Computed values

* Na5LiS6 (space group Amm2, no. 38): PBEsol electron effective mass 0.33 m_0
* Zr3Cl4F2, ultrathin sheet, +1.5% uniaxial strain in its plane, at right angles to a shortest lattice vector: PBEsol (remark: doubtful) electron effective mass 1.21 m_0
* Ge4SSe3 (space group Pm, no. 6), +3.6% biaxial strain in the (001) plane: rSCAN electron effective mass 0.28 m_0
* MoCr2Si6 (space group C222), -0.5% biaxial strain in the (001) plane: PBE (remark: doubtful: the gap is so narrow that the bands may be inverted) electron effective mass 0.65 m_0
* Zn4S3Se (space group P3m1, no. 156), +1% biaxial strain in the (0001) plane: PBE electron effective mass 0.15 m_0
* NaLiB2Cl8 (space group Amm2, no. 38): PBE electron effective mass 0.66 m_0
* Al2PAs (space group P3m1, no. 156): PBE (remark: doubtful) electron effective mass 0.32 m_0
* TaNbO5 (space group Pmc21, no. 26), +3% biaxial strain in the (010) plane: r2SCAN electron effective mass 0.82 m_0
* Ge2STe (space group Cm, no. 8): PBEsol electron effective mass 0.11 m_0
* KCuO (space group I4/mmm, no. 139): PBEsol+U electron effective mass 0.61 m_0
* SnSiO4 (space group Cc): PBEsol electron effective mass 0.54 m_0
* LiBiO3 (space group R-3c, no. 167): PBEsol+D3 electron effective mass 0.43 m_0
* GaAl2N3 (space group P3m1, no. 156), -1% biaxial strain in the (0001) plane: GLLB-SC electron effective mass 0.31 m_0
* Ba2CeSnO6 (space group P4/mmm, no. 123): PBEsol (remark: doubtful) electron effective mass 8.36 m_0
* PCl3 (space group P63): GLLB-SC (remark: doubtful) electron effective mass 2.28 m_0
* Ga3AlO6 (space group Cm, no. 8), +3.6% uniaxial strain along [100], other dimensions held: PBE electron effective mass 0.27 m_0